Computed values

Formula; Space group; Case; Theory; Remark; Result
Y2PTe; R-3m; -; DFT-HSE06; without LO-TO splitting; maximum zone-center phonon frequency (no LO-TO splitting) 301 cm^-1
AgCu₂SbTe₄; I4̄2m, tetragonal; at 6 GPa; r2SCAN+SOC; -; density of states N(E) averaged over approximately E_F ± 0.2 eV 0.117 states/eV per atom
Hf3ZrS2; P-3m1; -; DFT-r2SCAN; -; "crystallographic density D_x 9.776 g/cm^3; avg. NN distance r_NN 2.592 Å; a-axis length 6.903 Å; c-axis lattice parameter 5.687 Å; average distance between Zr and its 3 nearest neighbours 2.595 Å; average distance between Hf and its 3 nearest neighbours 2.592 Å"
TaNb₂W₂Mo; Cmmm, orthorhombic; -; DFT (LDA); -; heat of formation -0.1 eV atom⁻¹
MnIr₈; I4/mmm, tetragonal; -; PBEsol+DMFT; -; "largest long-lived d-shell local moment in the paramagnetic state 1.649 μ_B; instantaneous d-shell moment (maximum over sites) 2.624 μ_B; quasiparticle mass enhancement 1.662"
WRh; P4/mmm, tetragonal; -; r2SCAN+rVV10; -; volume per atom 15 Å³ per atom
Rh₂CuAl₃; P3̄m1, trigonal; -; DFT-HSE06; -; heat of formation -0.9 eV atom⁻¹
PdNiO₂; R3̄m, rhombohedral; +1% biaxial strain in the (0001) plane; WC; -; "density of states N(E) averaged over approximately E_F ± 0.2 eV 0.613 states/eV per atom; average band velocity magnitude at E_F 3.077 10⁵ m/s; strain energy 2.071 meV atom⁻¹; average in-plane stress (tensile positive) 3.059 GPa"